Computed values

Crystal & Case & Functional & (+2/+1) level relative to the valence band maximum [eV] & (+2/+1) level's depth below the conduction band minimum [eV] & (+1/0) level relative to the valence band maximum [eV] & (+1/0) level's depth below the conduction band minimum [eV] & (0/−1) level relative to the valence band maximum [eV] & (0/−1) level's depth below the conduction band minimum [eV] \\
\hline
β-NaGaO$_{2}$ & Mn at the Ga position & hybrid DFT (HSE06) & 0.69 & 3.96 & 1.88 & 2.78 & 3.59 & 1.06 \\